Computed values

- α-cristobalite SiO2(101) with 4.9 single silanols per nm², band of the bend of OH bonded to Hf and Si (one mode per cell) at the reacting site before the step O-HfCl3* + iPrOH → O-HfCl2(OiPr)* + HCl (earlier: HfCl4 binds at O-H and loses Cl as HCl), 1.6 nm² cell: rev-vdW-DF2 (remark: not checked against measurements) infrared intensity I<sub>⊥</sub> (per cell, field perpendicular to the surface plane) 88 km/mol
- otherwise H-covered Si(110), band of the Si-H stretch of SiH bonded to three Si (mixed with the Ge-H stretch of GeH3 bonded to Si; 3 modes per cell) at the reacting site after the step Ge2H6(g) → GeH3* + GeH3* (at two bonded surface atoms (bare Si and bare Ge)), 1.3 nm² cell: r²SCAN+rVV10 (remark: not checked against measurements; the product may have lower forms) infrared intensity I<sub>⊥</sub> (per cell, field perpendicular to the surface plane) 12 km/mol
- β-Si3N4(0001) with 6.0 NH2 and 6.0 NH per nm², band of the scissor of NH2 bonded to Si (one mode per cell) at the reacting site after the step N-Hf(NH2)(NMe2)2* + NH3 → N-Hf(NH2)2(NMe2)* + HNMe2 (earlier: Hf(NMe2)4 binds at N-H and loses NMe2 as HNMe2, then NH3 replaces the grafted group's NMe2 with NH2, releasing HNMe2), 1.5 nm² cell: r²SCAN+rVV10 (remark: not checked against measurements; the product may have lower forms) infrared intensity I<sub>⊥</sub> (per cell, field perpendicular to the surface plane) 1.4 km/mol